Task: estimate the ωB97M-V/SMD//B3LYP-D4 result for the aqueous cleavage of the Si-N bond of the silicon-rich nitride cluster model Si(SiH3)2(NH2)-NHSiH3 by OH⁻ (3 further explicit waters, etchant at 1 mol/L, associative path) (remark: this method missed its lab check; ωB97M-V's Si-N barriers are far below those from measured etch rates).
Answer: Gibbs free energy barrier at 25 °C (largest rise from the reactants or any preceding minimum) 54.0 kJ/mol, lg(k/s⁻¹) per bond from Eyring theory at 25 °C and c(etchant) = 1 mol/L 3.3 and log_10 of the per-bond second-order Eyring rate constant (M⁻¹ s⁻¹) at 25 °C in the dilute limit 3.3

Q: What does HSE06-D3(BJ) on r2SCAN+rVV10 geometries give for a bilayer of GaSe-type Ga2SSe (Se-Ga-Ga-S from the bottom) on GaS in AbbA CbbC stacking (sites lettered from the bottom, anions in capitals, strained to a common lattice) (remark: not checked against measurements; sensitive to the layer spacing, which this method didn't relax)?
A: The ΔE w.r.t. AbbA BaaB stacking is 1.05 meV per unit cell.

Task: estimate the r2SCAN+rVV10 result for the tetragonal (P42/nmc) phase of Hf0.5Zr0.5O2 doped with Zn on 3.12% of cation sites, with 1.56% of the O sites vacant for charge compensation (clamped to the polar phase's (111) plane at +2% biaxial strain, in its own lowest orientation, one quasi-random Zr16Hf15ZnO63 cell) (remark: the tetragonal cell is distorted, and is tetragonal only on average).
Answer: crystal density 7.999 g cm⁻³ and ω_eff of the polar phonons 232 1/cm

Q: What does TASK give for the N_O substitutional defect near the Al2O3/Al0.25Ga0.75N(0001) interface (2.9 Å into the amorphous Al2O3 from interface 2, the N face, (000-1), of Al0.25Ga0.75N against Al2O3, at a site bonded to 3 Al) (remark: one site in one model; includes a wider rearrangement of the stack; not converged with the cell's size; its depth differs with its charge; the same calculation in HSE06 missed its lab check)?
A: The U_eff = E(q+1) + E(q−1) − 2E(q) at q = +2 is 0.89 eV.